Computed values

Pb₂TiReO₆ in Imma
functional: r2SCAN+U
computed band gap: 0.0 eV

KHgBi in P63mc, no spin
functional: HSE06
computed band gap: 0.0 eV

Al3BC in P63/mmc
functional: HSE06
computed band gap: 1.0 eV

NaCuHf₂Se₅ in Cmcm
functional: HSE06
computed band gap: 1.3 eV

SnO (tin(II) oxide) in P6₃cm
functional: HSE06
computed band gap: 1.2 eV
measured: SnO (P4/nmm): band gap 0.7 eV (indirect, optical absorption)

SrCaHf2O6 in Pmc21
functional: r2SCAN
computed band gap: 4.9 eV

MgO in Fm-3m
functional: r2SCANh
computed band gap: 6.6 eV
measured: band gap 7.77 eV

Nd₃SbO₇ in Cmcm
functional: r2SCANh
remark: 4f levels left out
computed band gap: 4.4 eV

Ba2LaTaO6 in Cmc21
functional: HSE06
computed band gap: 4.6 eV

Rb2MgCrF6 in P4/mmm
functional: HSE06
computed band gap: 3.0 eV

NaAgO₂ in C2/m
functional: HSE06
computed band gap: 2.2 eV

BaYb₃O₄ in Pm3̄m
functional: HSE06
computed band gap: 1.2 eV